Computed values

(100) surface of Si<sub>0.5</sub>Ge<sub>0.5</sub>, reconstructed p(2×2) with buckled dimers and initially bare, after adsorbing 3.3 Cl per square nanometre, surface unit cell of 1.23 nm² by r2SCAN+rVV10 (remark: from a provisional projection; one random arrangement of the alloy) → average ICOHP of intact back bonds to Ge and Si before modification, for surface Si that bonds to 1 added Cl -5.56 eV, bond-averaged ICOHP after surface treatment for the surviving backbonds to Ge and Si of a surface Si atom with 1 newly attached Cl -5.08 eV